Calculated properties

Within r2SCANh, EuBiW2O9 (Pnma) is found to have a ΔE_f of -2.35 eV per atom.